DFT results

HSE12 gives a (0001)-oriented film of Ni<sub>2</sub>Sn<sub>3</sub> (thickness ≈ 11 Å, Co substituted for the outermost Ni) a theoretical energy gap of 0.00 eV.
HSE predicts that Sc6Al2O [Fm-3m] has a theoretical energy gap of 0.00 eV.
TPSSh gives BaCuLaS<sub>3</sub> [No. 63] a theoretical energy gap of 2.01 eV.
vdW-DF2 predicts that Ga<sub>4</sub>Ni<sub>3</sub>Sr<sub>3</sub> (11-20) [No. 160] (film thickness 20.5 Å) has a theoretical energy gap of 0.00 eV.
r²SCAN gives a (110) film of AuAg6Zn2 (about 11 Å thick (on the ordered crystal's own axes), with Pd for the outermost Ag) a theoretical energy gap of 0.00 eV.
mBEEF gives La<sub>2</sub>P<sub>3</sub>Pd<sub>4</sub> (100) [No. 119] (film thickness 4.2 Å) a theoretical energy gap of 0.00 eV.
GW (G₀W₀@r2SCAN) predicts that Li<sub>3</sub>NaO<sub>4</sub> [No. 12] has a theoretical energy gap of 5.63 eV.
HSE gives Al<sub>3</sub>BNP<sub>3</sub> (010) [No. 8] (film thickness 7.0 Å) a theoretical energy gap of 1.93 eV.
HSE gives AgInSn (110) [No. 216] (film thickness 11.7 Å) a theoretical energy gap of 0.00 eV.
GGA-PBEsol predicts that CuLa<sub>3</sub> (110) [No. 123] (film thickness 5.1 Å) has a theoretical energy gap of 0.00 eV.
HISS predicts that In<sub>3</sub>Ru (100) [No. 62] (film thickness 7.3 Å) has a theoretical energy gap of 0.00 eV.
HSE gives Co<sub>2</sub>La<sub>4</sub>Mg<sub>3</sub> (110) [No. 10] (film thickness 6.6 Å) a theoretical energy gap of 0.00 eV.